Simulation summary

La2Sc2Si2N (I4/mmm) / r2SCAN / modulus of the scandium nuclear quadrupole coupling e²Qq/h: 42.0 MHz / highest NQR transition frequency for Sc: 8.98 MHz / electric field gradient (EFG) Vzz at silicon nuclei: -0.06 ×10²¹ V/m² / electric field gradient (EFG) Vzz at nitrogen nuclei: 1.78 ×10²¹ V/m²
Sr-Ni-Ir-Ga compound Sr2NiIrGa4 (Amm2) / r2SCAN / modulus of the iridium nuclear quadrupole coupling e²Qq/h: 376 MHz / highest NQR transition frequency for Ir: 190 MHz
lanthanum rhodium gold antimonide La2Rh4AuSb3 (P-4m2) / r2SCAN / modulus of the gold nuclear quadrupole coupling e²Qq/h: 87.2 MHz / highest NQR transition frequency for Au: 43.6 MHz
CsAuP2S7 (C2/c) / r2SCAN+rVV10 / modulus of the gold nuclear quadrupole coupling e²Qq/h: 112 MHz / highest NQR transition frequency for Au: 57.4 MHz
Rb2OsCl5F (I4mm) / r2SCAN+rVV10 / modulus of the osmium nuclear quadrupole coupling e²Qq/h: 578 MHz / highest NQR transition frequency for Os: 289 MHz
NiPd2Pt6 (C2/m) / r2SCAN / modulus of the palladium nuclear quadrupole coupling e²Qq/h: 18.6 MHz / highest NQR transition frequency for Pd: 5.10 MHz
Ta-Ir-Zn compound TaIrZn (Cmcm) / r2SCAN / modulus of the iridium nuclear quadrupole coupling e²Qq/h: 195 MHz / highest NQR transition frequency for Ir: 105 MHz
Cs2OsO2F4 (I4/mmm) / r2SCAN / modulus of the osmium nuclear quadrupole coupling e²Qq/h: 977 MHz / highest NQR transition frequency for Os: 489 MHz
Ca-Au-Ga compound CaAuGa3 (Cmcm) / r2SCAN / modulus of the gold nuclear quadrupole coupling e²Qq/h: 182 MHz / highest NQR transition frequency for Au: 92.8 MHz
sodium platinum iridium selenide Na2PtIr2Se6 (C2/m) / r2SCAN / modulus of the iridium nuclear quadrupole coupling e²Qq/h: 204 MHz / highest NQR transition frequency for Ir: 103 MHz
La-Ni-Au compound La6NiAu2 (P21/c) / r2SCAN / modulus of the gold nuclear quadrupole coupling e²Qq/h: 210 MHz / highest NQR transition frequency for Au: 111 MHz
sodium copper mercury bromide Na2CuHgBr6 (P1) / r2SCAN+U+rVV10 / modulus of the mercury nuclear quadrupole coupling e²Qq/h: 361 MHz / highest NQR transition frequency for Hg: 181 MHz
Sr2CmOsO6 (P21/c) / r2SCAN / modulus of the osmium nuclear quadrupole coupling e²Qq/h: 32.7 MHz / highest NQR transition frequency for Os: 17.0 MHz
Ba-Ir-In compound Ba2IrIn6 (P-3m1) / r2SCAN / modulus of the iridium nuclear quadrupole coupling e²Qq/h: 29.3 MHz / highest NQR transition frequency for Ir: 14.6 MHz
Mg-Au-Al compound MgAuAl2 (Cmcm) / r2SCAN / modulus of the gold nuclear quadrupole coupling e²Qq/h: 87.3 MHz / highest NQR transition frequency for Au: 44.1 MHz
Zr5Co2Au2 (Cmce) / r2SCAN / modulus of the gold nuclear quadrupole coupling e²Qq/h: 292 MHz / highest NQR transition frequency for Au: 148 MHz
bismuth gold oxide BiAuO2 (P21/m) / r2SCAN / modulus of the gold nuclear quadrupole coupling e²Qq/h: 475 MHz / highest NQR transition frequency for Au: 238 MHz
Sc2IrCu (P4/mmm) / r2SCAN / modulus of the iridium nuclear quadrupole coupling e²Qq/h: 123 MHz / highest NQR transition frequency for Ir: 61.3 MHz
cesium barium mercury antimonide Cs2BaHgSb2 (Pmc21) / r2SCAN+rVV10 / modulus of the mercury nuclear quadrupole coupling e²Qq/h: 443 MHz / highest NQR transition frequency for Hg: 222 MHz
sodium gold neptunium oxide Na2AuNpO6 (C2/m) / r2SCAN / modulus of the gold nuclear quadrupole coupling e²Qq/h: 181 MHz / highest NQR transition frequency for Au: 92.0 MHz
cesium rubidium magnesium fluoride Cs2RbMgF6 (Fm-3m) / r2SCAN / modulus of the rubidium nuclear quadrupole coupling e²Qq/h: 0.603 MHz / highest NQR transition frequency for Rb: 0.301 MHz / electric field gradient (EFG) Vzz at magnesium nuclei: 0.032 ×10²¹ V/m² / quadrupole asymmetry parameter for magnesium: 0.00 / modulus of the magnesium nuclear quadrupole coupling e²Qq/h: 0.152 MHz / highest NQR transition frequency for Mg: 0.046 MHz
manganese gold iodide Mn2AuI8 (C2/m) / r2SCAN+U+rVV10 / modulus of the gold nuclear quadrupole coupling e²Qq/h: 154 MHz / highest NQR transition frequency for Au: 77.4 MHz
La3Ru2Au (P4/mmm) / r2SCAN / modulus of the gold nuclear quadrupole coupling e²Qq/h: 27.5 MHz / highest NQR transition frequency for Au: 13.8 MHz
Cr-Ni-Ir compound CrNi3Ir (P21/m) / r2SCAN / modulus of the iridium nuclear quadrupole coupling e²Qq/h: 46.6 MHz / highest NQR transition frequency for Ir: 23.6 MHz
barium iridium oxide Ba2IrO4 (P4/mmm) / r2SCAN / modulus of the iridium nuclear quadrupole coupling e²Qq/h: 997 MHz / highest NQR transition frequency for Ir: 499 MHz
Ce2NHCl2 (Ibam) / r2SCAN / modulus of the hydrogen nuclear quadrupole coupling e²Qq/h: 0.0023 MHz / highest NQR transition frequency for H: 0.0018 MHz / electric field gradient (EFG) Vzz at chlorine nuclei: -0.72 ×10²¹ V/m² / quadrupole asymmetry parameter for chlorine: 0.93 / modulus of the chlorine nuclear quadrupole coupling e²Qq/h: 1.41 MHz / highest NQR transition frequency for Cl: 0.801 MHz
calcium iridium germanide Ca2Ir2Ge (C2/c) / r2SCAN / modulus of the iridium nuclear quadrupole coupling e²Qq/h: 505 MHz / highest NQR transition frequency for Ir: 266 MHz
lanthanum cobalt iridium arsenide La2Co3IrAs4 (P-4m2) / r2SCAN / modulus of the iridium nuclear quadrupole coupling e²Qq/h: 81.0 MHz / highest NQR transition frequency for Ir: 40.5 MHz
calcium iridium fluoride CaIrF6 (C2/m) / r2SCAN+rVV10 / modulus of the iridium nuclear quadrupole coupling e²Qq/h: 796 MHz / highest NQR transition frequency for Ir: 404 MHz
Ba-Sr-Ag-Au compound BaSrAgAu (Amm2) / r2SCAN / modulus of the gold nuclear quadrupole coupling e²Qq/h: 171 MHz / highest NQR transition frequency for Au: 85.4 MHz
La-Ni-Ir-Sn compound La2Ni3IrSn4 (P-4m2) / r2SCAN / modulus of the iridium nuclear quadrupole coupling e²Qq/h: 196 MHz / highest NQR transition frequency for Ir: 98.1 MHz
SrIrPtGa2 (P4/nmm) / r2SCAN / modulus of the iridium nuclear quadrupole coupling e²Qq/h: 499 MHz / highest NQR transition frequency for Ir: 249 MHz / electric field gradient (EFG) Vzz at platinum nuclei: -10.4 ×10²¹ V/m² / quadrupole asymmetry parameter for platinum: 0.00